Computed values

WC predicts that Ba<sub>2</sub>FeTaO<sub>6</sub> (Fm-3m) (magnetic configuration: parallel) has a maximum spin magnetic moment on a single atom of 3.961 μB.
DFT-HSE06 predicts that Cu<sub>2</sub>InGaS<sub>4</sub> (I-42m) has a theoretical minimum direct band gap of 1.470 eV and a hole effective mass (harmonic mean over directions) of 0.441 m_e.
DFT-r2SCAN gives Hf3ZrP4O2 (Amm2) an E<sub>f</sub> of -1.73 eV per atom.
DFT-PBEsol gives Ga<sub>4</sub>Al<sub>2</sub>N<sub>3</sub>AsP<sub>2</sub> (R3) (+2.4% (0001) biaxial strain) a density of states within about 0.4 eV of the Fermi energy of 0.084 states/eV per atom, a strain energy of 12.23 meV/atom and a ⟨σ<sub>∥</sub>⟩ (tension positive) of 5.065 GPa.